DFT results

Task: estimate the DD-RSH-CAM result for Mn on Al's site in MgAl2O4 spinel in Fd-3m (remark: this charge state isn't settled).
Answer: distance from the Mn atom to its nearest neighbour, O (charge -1) 2.13 Å and displacement of the Mn atom from the lattice site (charge -1) 0.00 Å

Q: What does HSE give for interstitial Mn in cuprite Cu2O (remark: the guest may have taken a host atom's site)?
A: The distance from the Mn atom to its nearest neighbour, O (charge +1) is 1.90 Å and the distance from the Mn atom to its nearest neighbour, O (charge 0) is 1.95 Å.

Q: What does r²SCAN give for interstitial Mn in polar orthorhombic HfO2 in Pca21, orthorhombic?
A: The distance from the Mn atom to its nearest neighbour, O (charge +4) is 1.86 Å, the distance from the Mn atom to its nearest neighbour, O (charge +3) is 1.89 Å, the distance from the Mn atom to its nearest neighbour, O (charge +2) is 1.90 Å, the distance from the Mn atom to its nearest neighbour, O (charge -1) is 1.97 Å, the distance from the Mn atom to its nearest neighbour, O (charge -2) is 1.95 Å and the distance from the Mn atom to its nearest neighbour, O (charge -3) is 1.94 Å.